First-principles data

r²SCAN run on rock-salt ScAs [Fm-3m] finished: ΔR between polarizations at 532 nm = 0 points